First-principles data

BiTaO4 [Cm] / HSE / lattice constant a: 11.82 Å / lattice constant b: 3.921 Å / lattice constant c: 3.977 Å / density: 8.210 g/cm³ / mean distance to the nearest neighbour: 1.959 Å / β of the conventional cell: 94.79 ° [lab value: BiTaO4 (phase not stated): density = 9.149 g/cm³ (from XRD lattice parameters)]
Ca3 Mo1 O6 [R-3], tantalum substituting for molybdenum (site 2 of 2), 1 of 4 replaced / HSE / calculated widest gap near the Fermi level: 3.433 eV / calculated gap between filled and empty levels: 0.693 eV / net spin moment of the cell: 1 μB / largest spin moment on one atom: 0.166 μB